DD-RSH-CAM predicts that interstitial gold (Au_{i}) in zinc-blende AlAs in F-43m (remark: a lower state may be missing; spin-orbit coupling matters here, and is left out; less sure for a partly filled d or f shell; a charge may not be stable; this method missed its lab check) has a trap level Et − Ev (0/1+) of 1.72 eV, a trap depth Ec − Et (0/1+) of 0.51 eV, a trap level Et − Ev (1-/0) of 1.83 eV and a trap depth Ec − Et (1-/0) of 0.40 eV.
DD-r2SCAN predicts that substitutional antimony complexed with interstitial fluorine (Sb_{Si}–F_{i}) in diamond cubic Si in Fd-3m (ground-state configuration in each charge state) (remark: the pair may not be bound) has a trap level Et − Ev (0/2+) of 0.15 eV, a rate of change with pressure of ET − EV for the (+2/0) level of -20 meV/GPa and a pressure coefficient of the energy separation from the (+2/0) level up to the CBM of 3 meV/GPa.
DD-RSH-CAM gives a tantalum substitutional on tungsten (TaW) in tungstenite (WS2) in P63/mmc (remark: spin-orbit coupling matters here, and is left out; may be too deep; less sure for a partly filled d or f shell; this method missed its lab check) a trap level Et − Ev (1-/0) of 0.17 eV and a trap depth Ec − Et (1-/0) of 1.45 eV.
rev-vdW-DF2 predicts that 1T-ZrSe2 (monolayer, free-standing), defect: Cl adatom (remark: a shallow level, mostly set by the cell's size; depends on the cell's size; one charge is never the lowest in HSE06 (negative U); such values missed their lab check) has a trap level Et − Ev (1-/0) of 0.15 eV, a trap depth Ec − Et (1-/0) of 0.30 eV and a Fermi-level position of the 0/-1 charge-state transition, with the vacuum level as zero of -5.61 eV.
HSE06 hybrid DFT gives a vacancy of N next to a vacancy of Si in β-Si3N4 in P63/m (on the N site with 3 Si neighbours at a mean 1.74 Å, net spin 1 μB at charge 0 and 0 μB at charge -1, in a metastable form at charge 0) a trap level Et − Ev (1-/0) of 1.20 eV and a trap depth Ec − Et (1-/0) of 4.57 eV.
DD-RSH-CAM gives As on O's site in tetragonal PbTiO3 in P4mm (on the 1b site with 1 Ti neighbours at a mean 1.76 Å) (remark: this method missed its lab check) a trap level Et − Ev (1-/3+) of 1.87 eV and a trap depth Ec − Et (1-/3+) of 2.01 eV.
r2SCAN+rVV10 on r2SCAN geometries gives an extra Co atom in amorphous TiO2 (mean over cells' lowest sites) (remark: not checked against measurements; a learned potential made the glass) a trap level Et − Ev (2+/3+) of 1.13 eV.
rev-vdW-DF2 gives chlorine-doped penta-PdS2 monolayer, chlorine on the sulfur site, free-standing (remark: such values missed their lab check) a trap level Et − Ev (0/1+) of -0.51 eV, a trap depth Ec − Et (0/1+) of 1.81 eV, a Fermi-level position of the +1/0 charge-state transition, with the vacuum level as zero of -6.29 eV, a trap level Et − Ev (1-/0) of 1.14 eV, a trap depth Ec − Et (1-/0) of 0.16 eV and a Fermi-level position of the 0/-1 charge-state transition, with the vacuum level as zero of -4.64 eV.
G₀W₀@r2SCAN + r2SCAN relaxation energies predicts that a hydrogen substitutional on germanium (HGe) in zinc-blende Ge0.5Si0.5 (remark: not converged with the cell's size; not checked against measurements) has a trap level Et − Ev (1-/0) of 0.54 eV.
DD-RSH-CAM gives a lead substitutional on indium (PbIn) in ordered In0.125Al0.875N in Cm (ordered alloy) (remark: spin-orbit coupling matters here, and is left out; a charge may not be stable; this method missed its lab check) a trap level Et − Ev (0/1+) of 4.10 eV, a trap depth Ec − Et (0/1+) of 1.13 eV, a trap level Et − Ev (1-/0) of 4.28 eV and a trap depth Ec − Et (1-/0) of 0.94 eV.
DD-r2SCAN gives a gold substitutional on silicon (AuSi) in quartz (SiO2) in P3221 (N↑ − N↓ equivalent to 1 μB at q = -2 and 0 μB at q = -3, higher-lying local minimum at q = -2) (remark: an unsure charge correction) a trap level Et − Ev (3-/2-) of 8.50 eV and a trap depth Ec − Et (3-/2-) of 2.08 eV.
DD-RSH-CAM predicts that a barium substitutional on silicon (BaSi) in sinoite (Si2ON2) (remark: the host's gap may be too wide) has a trap level Et − Ev (1-/0) of 3.05 eV, a trap depth Ec − Et (1-/0) of 5.06 eV, a trap level Et − Ev (2-/1-) of 4.03 eV and a trap depth Ec − Et (2-/1-) of 4.07 eV.
r2SCAN+rVV10+SOC predicts that OH on an outer site of N in free-standing monolayer MoSi2N4 (remark: such values missed their lab check) has a trap level Et − Ev (0/1+) of -0.16 eV, a trap depth Ec − Et (0/1+) of 2.06 eV and a Fermi-level position of the +1/0 charge-state transition, with the vacuum level as zero of -5.63 eV.
r2SCAN with HSE06 band edges gives a titanium substitutional on lithium (TiLi) in LiNbO3-type LiTaO3 (remark: less sure for a partly filled d or f shell; a charge may not be stable; the host's gap is unsure; this method missed its lab check) a trap level Et − Ev (0/1+) of 4.87 eV, a trap depth Ec − Et (0/1+) of 0.57 eV, a trap level Et − Ev (1-/0) of 5.08 eV and a trap depth Ec − Et (1-/0) of 0.36 eV.
HSE06 on r2SCAN geometries predicts that Rh interstitial in a-HfSiO4 (energetically preferred site of each cell, arithmetic mean over cells) (remark: not checked against measurements; a learned potential made the glass) has a trap level Et − Ev (2+/3+) of 1.38 eV, a trap level Et − Ev (1+/2+) of 2.64 eV, a trap level Et − Ev (0/1+) of 3.61 eV and a trap level Et − Ev (1-/0) of 3.93 eV.
r2SCAN with HSE06 band edges gives substitutional copper (CuC) in diamond (C) (remark: less sure for a partly filled d or f shell; the host's gap may be too narrow; this method missed its lab check) a trap level Et − Ev (0/1+) of 1.07 eV, a trap depth Ec − Et (0/1+) of 4.22 eV, a trap level Et − Ev (1-/0) of 2.89 eV, a trap depth Ec − Et (1-/0) of 2.41 eV, a trap level Et − Ev (2-/1-) of 4.14 eV and a trap depth Ec − Et (2-/1-) of 1.16 eV.
HSE06 hybrid DFT gives an arsenic substitutional on hafnium (AsHf) in CdI2-type HfS2 (remark: may be too shallow; a less sure level; this method missed its lab check) a trap level Et − Ev (1-/0) of 0.35 eV and a trap depth Ec − Et (1-/0) of 1.48 eV.
rev-vdW-DF2 gives free-standing ML GaSe containing a same-plane V_SeV_Se divacancy (remark: such values missed their lab check) a trap level Et − Ev (1+/2+) of -0.28 eV, a trap depth Ec − Et (1+/2+) of 2.14 eV, a Fermi-level position of the +2/+1 charge-state transition, with the vacuum level as zero of -6.30 eV, a trap level Et − Ev (0/1+) of 0.09 eV, a trap depth Ec − Et (0/1+) of 1.78 eV and a Fermi-level position of the +1/0 charge-state transition, with the vacuum level as zero of -5.93 eV.
G₀W₀@r2SCAN + r2SCAN relaxation energies predicts that Au on Hf's site in HfO2 in Pca21 (remark: spin-orbit coupling matters here, and is left out; less sure for a partly filled d or f shell; the host's gap may be too narrow; not converged with the cell's size; not checked against measurements) has a trap level Et − Ev (0/1+) of 1.27 eV, a trap level Et − Ev (1-/0) of 1.48 eV, a trap level Et − Ev (2-/1-) of 2.93 eV and a trap level Et − Ev (3-/2-) of 3.40 eV.
DD-RSH-CAM predicts that interstitial platinum (Pt_{i}) in rhombohedral perovskite LaAlO3 (remark: not converged with the cell's size; a lower state may be missing; spin-orbit coupling matters here, and is left out; less sure for a partly filled d or f shell; r2SCAN misplaces the host's 4f levels; a charge may not be stable; the carriers may be the host's own; the host's gap may be too wide; this method missed its lab check) has a trap level Et − Ev (3+/4+) of 0.18 eV and a trap depth Ec − Et (3+/4+) of 6.20 eV.
HSE06 hybrid DFT gives a phosphorus substitutional on niobium (PNb) in zeta-Nb2O5 (remark: the carriers may be the host's own; a charge may not be stable; the host's gap is unsure) a trap level Et − Ev (2+/4+) of 1.36 eV and a trap depth Ec − Et (2+/4+) of 2.81 eV.
r2SCAN meta-GGA predicts that Be on In's site in bixbyite In2O3 in Ia-3 (on the In site with 6 O neighbours at a mean 2.19 Å, net spin 1 μB at charge 0 and 0 μB at charge -1) (remark: the same atoms are lower as another defect; this method missed its lab check) has a trap level Et − Ev (1-/0) of 0.52 eV and a trap depth Ec − Et (1-/0) of 1.15 eV.
r2SCAN meta-GGA predicts that Mo_i in a-C:H with 36 at.% H (energetically preferred site of each cell, arithmetic mean over cells) (remark: not checked against measurements; the glass is a bond-switching model; an electronic state is unsure) has a trap level Et − Ev (0/1+) of 0.00 eV.
DD-RSH-CAM predicts that an iridium substitutional on gallium (IrGa) in β-Ga2O3 in C2/m (4i site, CN = 6 (O), mean d = 2.00 Å) (remark: spin-orbit coupling matters here, and is left out; less sure for a partly filled d or f shell; the host's gap may be too wide) has a trap level Et − Ev (1+/2+) of 1.84 eV, a trap depth Ec − Et (1+/2+) of 3.90 eV, a trap level Et − Ev (0/1+) of 3.18 eV and a trap depth Ec − Et (0/1+) of 2.57 eV. In the lab, Ga2O3 (C2/m) shows a defect level below the conduction band of 2.25 eV (single crystal, for Ir, deep donor, Ir3+/Ir4+, Ga(II) site, optical threshold, photoinduced IR absorption).
HSE06 hybrid DFT gives N on O's site in amorphous In-Ga oxide (In:Ga = 1:2) (at an O site originally bonded to Ga at 1.85 Å, In at 2.12 Å, In at 2.19 Å, Ga at 2.21 Å) (remark: a learned potential made the glass; not checked against measurements, and a related check on crystals missed; one site in one model) a trap level Et − Ev (1-/1+) of 1.46 eV.
HSE06 hybrid DFT gives a vacancy of Mo beside a vacancy of S in free-standing monolayer 2H-MoS2 (remark: such values missed their lab check) a trap level Et − Ev (0/1+) of 0.12 eV, a trap depth Ec − Et (0/1+) of 2.10 eV, a Fermi-level position of the +1/0 charge-state transition, with the vacuum level as zero of -6.25 eV, a trap level Et − Ev (1-/0) of 1.19 eV, a trap depth Ec − Et (1-/0) of 1.03 eV and a Fermi-level position of the 0/-1 charge-state transition, with the vacuum level as zero of -5.19 eV.
HSE06 hybrid DFT predicts that N on O's site next to interstitial H in cubic Y2O3 in Ia-3 (in its lowest form at each charge) (remark: the pair may not be bound; not checked against measurements) has a trap level Et − Ev (0/3+) of 1.25 eV, a rate of change with pressure of ET − EV for the (+3/0) level of -14 meV/GPa and a pressure coefficient of the energy separation from the (+3/0) level up to the CBM of 43 meV/GPa.
HSE06 hybrid DFT predicts that a molybdenum substitutional on magnesium (MoMg) in sellaite (MgF2) (remark: less sure for a partly filled d or f shell; the carriers may be the host's own; a charge may not be stable; the host's gap may be too narrow) has a trap level Et − Ev (2+/3+) of 0.62 eV and a trap depth Ec − Et (2+/3+) of 8.84 eV.
DD-RSH-CAM gives interstitial carbon (C_{i}) in B-Ta2O5 (remark: a lower state may be missing; a charge may not be stable; this method missed its lab check) a trap level Et − Ev (1-/0) of 4.59 eV, a trap depth Ec − Et (1-/0) of 1.07 eV, a trap level Et − Ev (2-/1-) of 4.82 eV and a trap depth Ec − Et (2-/1-) of 0.84 eV.
G₀W₀@r2SCAN + r2SCAN relaxation energies gives interstitial copper (Cu_{i}) in paratellurite (TeO2) (remark: a lower state may be missing; less sure for a partly filled d or f shell; a charge may not be stable; the carriers may be the host's own; the host's gap may be too narrow; a doubtful quasiparticle; not converged with the cell's size; not checked against measurements) a trap level Et − Ev (2+/3+) of 0.24 eV.
r2SCAN with HSE06 band edges predicts that a lithium substitutional on carbon (LiC) in 4H-SiC (lattice site of multiplicity 2 and Wyckoff letter a, bonded to 4 Si, bond lengths averaging 1.89 Å) (remark: a charge may not be stable; the host's gap may be too narrow) has a trap level Et − Ev (0/1+) of 2.08 eV, a trap depth Ec − Et (0/1+) of 1.06 eV, a trap level Et − Ev (1-/0) of 2.27 eV and a trap depth Ec − Et (1-/0) of 0.87 eV.
DD-RSH-CAM predicts that a platinum substitutional on aluminum (PtAl) in ordered Ga0.125Al0.875N in Cm (atomically ordered alloy, substitution at the 2a Wyckoff site, 4 neighbouring N atoms, average site–N distance 1.90 Å) (remark: spin-orbit coupling matters here, and is left out; less sure for a partly filled d or f shell) has a trap level Et − Ev (2-/1-) of 4.12 eV, a trap depth Ec − Et (2-/1-) of 1.86 eV, a trap level Et − Ev (3-/2-) of 4.86 eV and a trap depth Ec − Et (3-/2-) of 1.13 eV.